Computed values

Crystal, Case, Functional, Remark, E_ads of the reactant (negative if bound) [eV], E(product) − E(separated reactants) [eV]
α-cristobalite SiO2(101) surface with 4.9 single silanols/nm², "etch step (*O)2(*S)SiF + H(g) → (*O)2SiHF + *S• (H• breaking the Si-S back bond, from the Si side; S in place of one of the site's O neighbours), 1.63 nm² slab model", rev-vdW-DF2//r2SCAN+rVV10, not checked against measurements, -0.08, 0.05